DFT results

When an isolated pair of neutral Mn and As atoms (lowest electronic state found, head-on collision, by centre-of-mass energy) is calculated with scalar-relativistic CCSD(T) (remark: not checked against measurements; less sure, as one determinant describes the pair poorly), the distance of closest approach (at 30 eV) is 1.284 Å and the distance of closest approach (at 100 eV) is 1.014 Å. When the Fe + Tl system (two neutral atoms in free space) (lowest electronic state found, head-on collision, by centre-of-mass energy) is calculated with scalar-relativistic MP2 (remark: not checked against measurements; lacks spin-orbit coupling, which matters here), the distance of closest approach (at 1 eV) is 2.140 Å and the distance of closest approach (at 100 eV) is 1.141 Å.